| Crystal | Space group | Case | Functional | Remark | Result |
|---|---|---|---|---|---|
| fluorinated (-111) surface of monoclinic ZrO2 with 18.0 F atoms per nm² | - | ligand transfer F* + AlCl3 → Cl* + AlFCl2, which hands Cl to a top Zr atom (originally bonded to 5 F and 3 O), A = 1.33 nm² per surface cell | transition-state theory on rev-vdW-DF2//r2SCAN+rVV10 | r2SCAN+rVV10 missed its lab check on barriers; a higher saddle may lie on the way; the products lie above the transition state; the starting site has a lower form; the surface is metastable, as it has a lower form | log10 of the rate per vacant site in s⁻¹ for barrier crossing from the gas phase, 1 Torr and 250 °C 3.3; log10 of the rate per vacant site in s⁻¹ for barrier crossing from the gas phase, 1 Torr and 350 °C 2.8; log10 k (k in s⁻¹) at 150 °C, starting from the adsorbed state 3.7; log10 k (k in s⁻¹) at 250 °C, starting from the adsorbed state 5.3; log10 k (k in s⁻¹) at 350 °C, starting from the adsorbed state 6.5 |
| Si(111) covered by 1 ML H (one per top Si atom) | - | etch step (*Si)3SiH + HF(g) + HF(g) → (*Si)3SiF + HF(g) + H2(g) (HF replacing H, with a second HF as the proton's relay), A = 1.15 nm² per surface cell | r2SCAN+rVV10 | this method missed its lab check on barriers | barrier height measured from the adsorbed state 1.25 eV; energy of the transition state relative to the isolated reactants 0.74 eV; reverse activation barrier relative to the adsorbed products 2.09 eV |
| Si0.5Ge0.5(100), with OH on each dimer's Si and H on its Ge, on alternate sides of the row | - | reaction aniline → NHPh* + H* (by N-H scission, opening one of the surface's Si-Ge bonds), slab cell with a surface area of 1.22 nm² | optB88-vdW//r2SCAN+rVV10 | r2SCAN+rVV10 missed its lab check on barriers; a higher saddle may lie on the way; one random arrangement of the alloy | barrier height measured from the adsorbed state 0.91 eV; apparent barrier (transition state vs. separated reactants) 0.06 eV |
| rutile germanium dioxide | P4_2/mnm | Cl_O defect, defect charge +1, conc. 1E20 cm-3, w/o free-carrier scattering, directional avg. | r2SCAN + T-matrix and Boltzmann transport | this method missed its lab check on dopants that give free carriers; the defect's scattering is probably a little low; rough, as an atom is too loosely held to be harmonic | phonon thermal conductivity at 300 K with defect-induced force-constant changes but no mass difference 42.0 W m⁻¹ K⁻¹ |